Calculations on zinc at the palladium position (next to 7 Mg, 6 Pd and 1 Sn) in monoclinic Mg5Pd6Sn in P2/m, No. 10 (sublattice concentration 1/12) with DFT (r2SCAN) yield a substitution energy of 1.17 eV.

Calculations on orthorhombic Pb4Sn2S2TeSe3 in Amm2, No. 38 with hybrid DFT (HSE06) yield an average distance from Te to its 6 nearest neighbors of 3.195 Å.